Computed values

GGA-PBEsol gives orthorhombic Mo₂CoB₂ (space group Immm) a λ_ep of 0.309 and a mean free path l_e of conduction electrons at room temperature of 5.873 nm. HSE gives monoclinic In₂ZnHfN₄ (space group Pm) a conduction-band effective mass of 0.22 mₑ. DFT-LDA gives orthorhombic SrMg₂AuAg (space group Fmm2) a DOS near E_F (about ±0.4 eV) of 0.494 states/eV per atom. HSE predicts that orthorhombic CsRbLi₂Cl₄ (space group Amm2) has an E_f of -2.0 eV/atom. HSE gives hexagonal Ti₆InSi (space group P6̄m2) (remark: without LO-TO splitting) a highest Γ-point phonon frequency of 299 cm-1. HSE12s gives trigonal SrAg₂Se₂ (space group P3̄m1) (same cell size and shape as SrAg₂S₂) a computed band-gap energy of 1.8 eV. MS2 gives HfTa3Nb2C3 (space group P3m1) (remark: doubtful) a DOS near E_F (about ±0.2 eV) of 0.459 states/eV per atom. PET-MAD-S 1.6 (machine-learned potential) predicts that hexagonal Cu₂Si (space group P6̄2m) has a mean atomic volume of 12 A^3/atom.